formula, space group, system, method, surface energy of the lowest termination of (110) [J/m²]
CaGe3Rh, Pm-3n, face: (1 1 0), r²SCAN, 0.75